crystal, space group, system, theory, remark, result
bare Rh(111) substrate, -, "ordered monolayer of the carboxylic acid C5H10O2 (R-COOH → RCOO* + ½ H2, R = butyl), molecules packed at 4.6 per nm², 2 to a cell", BEEF-vdW on rev-vdW-DF2 geometries, this kind of calculation missed its lab check; such changes were mostly too negative, work function change upon coating -1.46 eV
gaseous Ni(EtCp)(HCOO), -, -, ωB97X-D3(BJ), -, permanent electric dipole moment (μ) 1.57 D
adsorbate-free Mo(110), -, "C atom (bonded to O and Cr, and to 3 Mo of the surface; one of 3 alike) of intact adsorbed Cr(CO)6, adsorbed at an areal density of 0.89/nm²", r2SCAN ΔSCF on r2SCAN+rVV10 geometries, not checked against measurements, "C 1s BE shift (adsorbate-free surface WF added, ref. C bound to O and Cr in Cr(CO)6 gas) -4.37 eV; initial-state part of the C 1s shift (relative to C bonded to O and Cr in gaseous Cr(CO)6, after adding the adsorbate-free surface's work function) -0.75 eV; final-state (screening) part of the C 1s shift (relative to C bonded to O and Cr in gaseous Cr(CO)6, after adding the adsorbate-free surface's work function) -3.62 eV"
the gas-phase abstraction BCl3 + GeH3 → BCl2 + GeH3Cl, -, -, r2SCAN-D4//ωB97X-D3(BJ), -, ΔH of reaction at 298 K 80.8 kJ/mol
N on O's site near the interface of amorphous Al2O3 on amorphous In3GaZn2O8, -, "0.2 Å into the amorphous Al2O3 from interface 1, at a site bonded to 3 Al", HISS, one site in one model; the same calculation in HSE06 missed its lab check, "spacing of the (q/q−1) and (q+1/q) charge transition levels, U_eff = ε(q/q−1) − ε(q+1/q), at q = 0 0.16 eV"
amorphous In-Ga oxide (In:Ga = 1:2), -, "H atom (neighbours Ga at 1.65 Å (which has 3 O), Ga at 1.69 Å (3 O); nearest O at 2.50 and 2.61 Å) at an O vacancy holding two H (charge +2; as one H on metal and a hydroxyl; the missing O was bonded to 2 Ga; nearest metals Ga at 1.8 Å, Ga at 2.0 Å, Ga at 2.7 Å, In at 3.3 Å and In at 3.5 Å)", LAK on r2SCAN geometries, "such values missed their lab check, which had only other elements; a learned potential made the glass", ²H C_Q 0.095 MHz; asymmetry parameter of the nuclear quadrupole interaction 0.23
magnesium monoxide (MgO), -, "defect pair of magnesium-site gallium and magnesium-site scandium, charge +1, spin 1/2, about C2v symmetry, nucleus: Ga with 4 O at 2.02 to 2.17 Å, part of the defect and with the most spin", PBEsol on HSE06 geometries, this charge is never the stable one, ⁶⁹Ga quadrupolar coupling constant CQ -5.28 MHz; ∫(ρ↑ − ρ↓) dV over the atom's Voronoi cell 0.342 electrons
zinc monoxide (ZnO), -, "zinc-site iridium, total magnetic moment 0 μB for q = +3 and 1 μB for q = +2", HISS + one-dimensional multiphonon theory with HSE06 coupling, "the carrier changes its orbital on the way; the repulsion is overstated; such values missed their lab check badly, and real capture can be far faster", "direct nonradiative multiphonon hole capture cross section at room temperature, initial charge state +2 4.8e-20 cm²"
single W adatom on Ru(0001) with Cu in a quarter of its top layer, -, -, transition-state theory on RPBE with r2SCAN+rVV10's prefactor, not checked against measurements; the added element's arrangement is assumed, per-path rate constant for hopping in the lowest-barrier direction at 25 °C 1.6e-12 s⁻¹; per-path rate constant for hopping in the lowest-barrier direction at 100 °C 1.2e-07 s⁻¹; per-path rate constant for hopping in the lowest-barrier direction at 250 °C 0.043 s⁻¹; per-path rate constant for hopping in the lowest-barrier direction at 400 °C 51 s⁻¹
amorphous In-Ga oxide (In:Ga = 2:1), -, "O atom (bonded to 2 In and 1 Ga; 3.44 Å from the defect) at interstitial H (charge -1; as H on metal; nearest metals In at 1.9 Å, In at 1.9 Å, Ga at 2.3 Å, In at 3.2 Å and Ga at 3.3 Å)", DFT-r2SCAN, such values missed their lab check; a learned potential made the glass; usually not the lowest form at this charge, C_Q (e²qQ/h) of ¹⁷O 4.69 MHz; asymmetry parameter of the nuclear quadrupole interaction 0.51
fluorine-terminated m-HfO2(001) with a bridging F density of 7.6 nm⁻², -, "F atom (bonded to Hf of the surface) of reacted MoF6 (split into F5Mo (on Hf and O) and F (on Hf)), adsorbed at an areal density of 0.95/nm²", HSE06 ΔSCF on r2SCAN+rVV10 geometries, "its lab check passed, but had no case like this; one of several forms of this termination; the surface is metastable, as it has a lower form; other products may be lower", "F 1s binding energy (referenced to the vacuum level of the adsorbate-free surface, calibrated to one measured line) 689.88 eV"
"Si0.5Ge0.5 (100) with each dimer carrying OH on its Si atom and H on its Ge atom, alternating from one side of the row to the other", -, "reaction O-H* + Si2Cl6 → O-Si(SiCl3)Cl2* + HCl (first ligand exchange; SiCl3 = trichlorosilyl), A = 1.22 nm² per surface cell", HSE06-D3(BJ)//r2SCAN+rVV10, not checked against measurements; one random arrangement of the alloy, "binding energy before reaction (negative if bound) -0.71 eV; reaction energy from separated reactants to separated products -0.78 eV; reaction energy ΔE, separated reactants → separated products, at the most favorable site found -0.86 eV; reaction energy excluding product desorption (separated reactants to adsorbed products) -1.06 eV; E_des of the gaseous product 0.28 eV"
[MoO2(C4H4O5)(OH)(H2O)]- (solvent: water), -, "distorted octahedral, singlet, ligand bound by 1 alcohol O and 1 carboxyl O, protonated at carboxyl O; ligand, in any protonation state: L-malate", B3LYP-D4/C-PCM with no outer waters, -, bond length from Mo to the ligand's alcohol O 1.954 Å; molybdenum–carboxyl oxygen bond length 2.198 Å; shortest Mo–oxo bond length 1.711 Å; longest Mo–O_oxo bond length 1.721 Å; bond distance between molybdenum and the hydroxyl oxygen 1.938 Å; d(Mo–OH2) 2.435 Å
bare (110) surface of NiAl, -, "ordered monolayer of the thiol C12H23F3S (R-SH → RS* + ½ H2, R = 12,12,12-trifluorododecyl), molecules packed at 2.89 per nm², 1 to a cell", rev-vdW-DF2, -, tail gauche bond count 0 per cell; average number of molecule–surface bonds 2 per molecule; d(S_mol–Ni_surf) 2.28 Å; d(S_mol–Al_surf) 2.37 Å
amorphous SiO2 with 1.4 free OH per nm², -, "reaction Si* + 4 Hacac(g) → Si vacancy holding 4 H + Si(acac)4(g) at a top Si atom (originally bonded to 4 O), 1.45 nm² cell", rev-vdW-DF2//r2SCAN+rVV10, "r2SCAN+rVV10 missed its lab check on which materials etch; a state may be metastable; another Si also takes a fifth neighbour, which the equation doesn't show; one patch of a glass that a learned potential made; the site is in a strained three-membered ring; the surface is metastable, as it has a lower form", overall ΔE per removed atom -1.07 eV
titanium disilicide (TiSi2), Cmcm, "freestanding 1.47-nm-diameter nanowire oriented along the [100] direction, 42 atoms per unit cell, composition Ti14Si28", DFT-r2SCAN, "magnetic here, unlike the bulk, perhaps spuriously", average bond length change upon relaxation from the ideal cut -0.7 %; greatest width of the nanowire between atomic centres 13.8 Å